Calculated properties

r2SCAN+rVV10 gives the etch step (*O)3Si(OSi(CH3)3) + HF(g) + NH3(g) → (*O)2SiF(OSi(CH3)3) + *OH + NH3(g) (HF breaking the Si-O back bond, with NH3 as the proton's relay) on amorphous SiO2 bearing 2.1 trimethylsiloxy groups and 2.1 OH groups per nm² (at the silicon atom originally bound to oxygen at 1.59, 1.61, 1.65 and 1.65 Å, with the 1.61 Å bond being cleaved, 1.45 nm² slab model) (remark: one patch of a glass that a learned potential made; one site of one small amorphous model) a calculated thin-slab energy gap before the reaction step, taking surface states into account of 5.60 eV and a calculated thin-slab E_gap incl. surface states after reaction and desorption of any volatile product of 5.75 eV.
HSE06-D3(BJ)//r2SCAN+rVV10 predicts that the etch step (*Ge)(*Si)(*SiCl)GeCl + Cl2(g) → (*Ge)(*Si)GeCl2 + *SiCl2 (Cl2 breaking the Ge-Si dimer bond) on Si0.5Ge0.5(100)-(2×1), with one Cl on each dimer atom (at the Ge that starts bonded to Cl at 2.16, Si at 2.41, Si at 2.47 and Ge at 2.44 Å, whose 2.47 Å bond breaks, 1.22 nm² cell) (remark: its k-points omit Γ, so the gap may be too wide; one random arrangement of the alloy) has a calculated thin-slab energy gap before the reaction step, taking surface states into account of 1.89 eV, a slab HOMO energy vs. vacuum before the reaction step of -6.56 eV, a slab conduction band minimum (CBM) including surface states, relative to vacuum, before reaction of -4.67 eV and a calculated post-reaction thin-slab bandgap (products adsorbed, surface states included) of 1.98 eV.